Crystal  Space group  Case  Method  Remark  Result
hexagonal tin carbide (SnC6)  No. 191  -  DFT-LDA  -  electronic DOS in a window of about ±0.2 eV centered on the Fermi energy 0.251 states/eV per atom
trigonal In6As5N  No. 157  -  DFT (PBEsol)  -  lowest zone-center optical phonon frequency (negative if imaginary) 40.84 cm⁻¹
Au3InBi  P2/m  -1% biaxial strain in the (001) plane  SevenNet-l3i5 (machine-learned potential)  -  cell volume per atom 23.8 Å³/atom
orthorhombic MnFe2Pd4Pt5 intermetallic  No. 25  uniaxial strain ε = -1% along [010]  r2SCAN meta-GGA  -  electronic DOS in a window of about ±0.4 eV centered on the Fermi energy 0.656 states/eV per atom; spin polarization around the Fermi energy -19.24 %; largest on-site spin moment 4.008 μB
trigonal titanium zirconium oxide (TiZr2O6)  No. 164  lattice parameters set to HfZr2O6 values  HSE06 hybrid DFT  -  calculated smallest valence-to-conduction band gap at the same k-point 3.505 eV
W3Mo5N8  Cm  -  PET-MAD-S 1.6 (machine-learned potential)  -  cell volume per atom 10.1 Å³/atom
hafnium zirconium sulfide (HfZrS4)  -  ultrathin sheet, uniaxially strained by +2.4% along a shortest lattice vector  DFT (PBE)  -  lattice parameter a 3.763 Å; lattice constant b 6.332 Å; mean nearest-neighbour distance 2.560 Å; distance between the outermost atomic planes 2.861 Å; shortest S–neighbor distance in the first coordination shell 2.552 Å; largest S–ligand distance in the first coordination shell 2.588 Å
monoclinic tantalum niobium selenide (TaNb3Se8)  No. 10  uniaxial strain ε = +0.75% along [100]  DFT (PBEsol)  -  largest Nb–ligand distance in the first coordination shell 2.607 Å
NaPbI3  Pm-3m  -  r2SCAN meta-GGA  -  m_e* 0.18 m_e
CuAlTi2O6  R3  -0.75% biaxial strain in the (0001) plane  HSE06 hybrid DFT  -  calculated smallest valence-to-conduction band gap at the same k-point 2.240 eV
trigonal SnSi3O8  No. 156  -  r2SCAN meta-GGA  -  m_e* 0.79 m_e
trigonal GaBPAs  No. 156  -  PET-MAD-S 1.6 (machine-learned potential)  without LO-TO splitting  highest Γ-point phonon frequency 664 cm⁻¹
trigonal copper gallium aluminum oxide (Cu2GaAlO4)  No. 164  -  r2SCAN+rVV10  -  lowest zone-center optical phonon frequency (negative if imaginary) 62.04 cm⁻¹
chalcopyrite BeSiAs2  I-42d  -  DFT (PBEsol)  -  ρ 4.122 g/cm³; mean nearest-neighbour distance 2.275 Å; lattice parameter a 5.322 Å; lattice parameter c 10.63 Å; mean distance between the beryllium site and the 4 closest atoms 2.244 Å
tetragonal calcium iron vanadium oxide (Ca2FeVO6)  No. 123  -  DFT (PBE)  -  net magnetic moment μ 0.25 μB/atom
hexagonal BaLu2Ti intermetallic  No. 187  -  PET-MAD-S 1.6 (machine-learned potential)  -  E_f 0.33 eV per atom
trigonal Hf4Nb intermetallic  No. 164  at p = 1.5 GPa  DFT-LDA  -  relative volume change -1.150 %
orthorhombic Cd3HgS2Se2  No. 25  -  DFT (PBEsol)  -  lowest zone-center optical phonon frequency (negative if imaginary) 26.32 cm⁻¹
trigonal cadmium zinc sulfide (Cd7ZnS8)  No. 156  -  DFT-LDA  -  cell volume per atom 23.7 Å³/atom
trigonal cadmium mercury zinc telluride (Cd3HgZn2Te6)  No. 156  at p = 6 GPa  DFT (PBEsol)  -  harmonic mean of the directional hole effective masses 0.152 m_e
tetragonal CoAu3AgCd3 intermetallic  No. 99  -  PET-OMat-S (machine-learned potential)  -  lowest zone-center optical phonon frequency (negative if imaginary) 59.70 cm⁻¹
SrPbBr4  P4/nmm  -  HSE06@PBE  -  calculated energy band gap 3.53 eV
monoclinic chromium molybdenum boride (CrMoB8)  No. 12  biaxial ε_∥ = +2%, (010) plane  DFT (PBEsol)  -  lattice parameter a 7.573 Å; lattice constant b 2.865 Å; lattice parameter c 7.548 Å; ρ 4.807 g/cm³; mean nearest-neighbour distance 1.859 Å; shortest Mo–neighbor distance in the first coordination shell 2.205 Å
hexagonal La2CoNi7Zn2 intermetallic  No. 187  -  DFT (PBEsol)  -  lattice parameter a 5.037 Å; lattice parameter c 7.782 Å; ρ 8.531 g/cm³; mean nearest-neighbour distance 2.497 Å; shortest Zn–neighbor distance in the first coordination shell 2.437 Å; largest Zn–ligand distance in the first coordination shell 2.453 Å
K2CdSiSe4  I-4  -  HSEsol  -  calculated energy band gap 2.82 eV
B20 RuGe  No. 198  biaxial ε_∥ = -1%, (111) plane  DFT (PBE)  -  cell volume per atom 14.4 Å³/atom
hexagonal tungsten molybdenum sulfide (WMoS4)  No. 187  biaxial ε_∥ = +3%, (0001) plane  PBE+D3(BJ)  -  lattice parameter a 3.245 Å; lattice parameter c 11.99 Å; ρ 6.197 g/cm³; mean nearest-neighbour distance 2.424 Å; shortest Mo–neighbor distance in the first coordination shell 2.421 Å; largest Mo–ligand distance in the first coordination shell 2.421 Å
trigonal Cd6SSe2Te3  No. 156  -  Stillinger-Weber (force field)  -  bulk elastic modulus 48 GPa
tetragonal Pr2CoGa8 intermetallic  No. 123  -  DFT (PBE)  -  lattice parameter a 4.338 Å; lattice parameter c 11.45 Å
zinc-blende SiGe  -  -  PET-OMAD-S (machine-learned potential)  -  structural energy difference relative to the I-4m2 form -205.3 meV/atom
L12 Mg3Sn  -  -  DFT (PBE)  -  θ_D from elastic constants 300.5 K
orthorhombic zirconium titanium silicide (ZrTiSi4)  No. 38  biaxial ε_∥ = +0.5%, (001) plane  DFT (PBEsol)  -  electronic DOS in a window of about ±0.2 eV centered on the Fermi energy 0.241 states/eV per atom